Simulation summary

[PBEsol ΔSCF on r2SCAN+rVV10 geometries] pristine Rh(111), surface Rh atom (bonded to 9 Rh, and to O of the adsorbate; 0.1 Å above the adsorbate-free surface's top heavy atom; one of 3 alike) beside the adsorbed product of the step OMe* → O* + CH3* (earlier: OMe is adsorbed alone), θ = 1.01 nm⁻² (remark: the product may have lower forms): core-level Rh 3d5/2 binding energy (from the Fermi level, calibrated to one measured line) = 307.08 eV, core-level Rh 3d5/2 binding-energy shift (relative to the substrate's own line) = -0.14 eV